| compound | system | functional | remark | result |
|---|---|---|---|---|
| TiN(100) (clean surface) | (1-ethyl-1,4-cyclohexadiene)(ethylbenzene)ruthenium adsorbed, 1.16 nm² cell | r2SCAN+rVV10 | a lower, reacted state exists; crowded by its periodic images | d(H_ads–Ti_surf), shortest 2.38 Å; adsorption-induced elongation of the molecule's longest-stretched Ru-C bond 4 %; Bader net charge of the adsorbate -0.11 e |
| a-TiO2 with an OH site density of 4.1 sites/nm² | H2 adsorbed on a full inhibitor layer of (dimethylamino)trimethylsilane (bound by SiMe3(NMe2) + H* → SiC3H9* + C2H7N; 3.4 per nm²), 1.46 nm² cell | r2SCAN+rVV10 | one patch of a glass that a learned potential made | d(H_ads–Ti_surf), shortest 3.30 Å; Bader net charge of the adsorbate 0.00 e |